{"formula": "[Zn(NH2OH)(H2O)5]²⁺ in aqueous solution", "case": "octahedral, singlet, ligand bound by 1 amine N, protonated at O on N; ligand, in any protonation state: hydroxylamine", "xc": "ωB97M-V/SMD//B3LYP-D4 with no outer waters", "remark": "a structure keeps a stray imaginary mode", "Wiberg bond order from Zn to the ligand's amine N": 0.15, "lowest Wiberg bond order from Zn to water": 0.10, "highest Wiberg bond order from Zn to water": 0.11}
{"formula": "aqueous [Zn(N2H4)(H2O)5]²⁺", "case": "octahedral, singlet, ligand bound by 1 amine N; ligand, in any protonation state: hydrazine", "xc": "ωB97M-V/SMD//B3LYP-D4 with no outer waters", "Wiberg bond order from Zn to the ligand's amine N": 0.16, "lowest Wiberg bond order from Zn to water": 0.10, "highest Wiberg bond order from Zn to water": 0.12}